DFT results

When the process e⁻ + Fe(CO)3(PH3) → Fe(CO)3⁻ + PH3 (DEA, gas phase) is calculated with r²SCAN-D4//ωB97X-D3(BJ) (remark: not checked against measurements; a ground state's spin is unsure), the Eth (thermochemical, 0 K) is -0.59 eV.